Calculated properties

At the PBE+D3(BJ) level, TaW2MoSe8 (space group Pmm2) (-1% biaxial strain in the (010) plane) shows a lattice constant a of 3.284 Å, a lattice constant b of 12.70 Å, a lattice constant c of 5.695 Å, a density of 8.921 g/cm³, a mean distance to the nearest neighbour of 2.536 Å and a shortest distance from Se to its first shell of neighbours of 2.530 Å.
At the DFT (PBEsol) level, orthorhombic Co₆GeSi₅ (space group No. 25) (-1.5% [001] uniaxial strain) shows a lattice constant a of 2.743 Å, a lattice constant b of 3.424 Å, a lattice constant c of 14.12 Å, a density of 7.096 g/cm³, a mean distance to the nearest neighbour of 2.325 Å and a shortest distance from Ge to its first shell of neighbours of 2.359 Å.